Simulation summary

| formula | symmetry | system | theory | remark | result |
|---|---|---|---|---|---|
| ScGaN2 (010) surface | No. 12 | 4.6-Å-thick slab | r2SCAN+rVV10 | doubtful: the cell's symmetry or starting geometry may have kept it from a lower structure | work function φ 3.95 eV |
| Ti6AuAs2 | P-62m | (10-10) surface, 18.2 Å film | HSE06 | - | average DOS within approximately ±0.2 eV of the Fermi level 0.655 states/eV per atom |
| Rb5H3Cl2 (010) surface | No. 12 | 8.7-Å-thick slab | HSE06 | doubtful: the cells may differ in a second way, such as a distortion that only some of them made, so their differences needn't come from the stated change | computed smallest valence-to-conduction band gap at the same k-point 3.560 eV |
| RuCu5 | C2/m | - | r2SCAN | - | computed bandgap energy 0.00 eV |
| Ge3Bi2S6 | No. 8 | As_S (site 3 of 6), sublattice concentration 1/18 | GAM | - | average DOS within approximately ±0.4 eV of the Fermi level 0.167 states/eV per atom |
| LuCr4Al8 | No. 139 | H_i^{0}, pure-element reservoirs, 26-atom supercell | PBEsol | - | defect formation energy -0.48 eV |
| Fe4Pd3Ni (010) surface | No. 12 | 5.4-Å-thick slab | HSE06 | doubtful: it includes the strain energy of another functional's geometry | surface formation energy 1.69 J/m2 |
| dihafnium sulfide (11-20) surface | No. 164 | 10.3-Å-thick slab | PBEsol | - | work function φ 3.44 eV |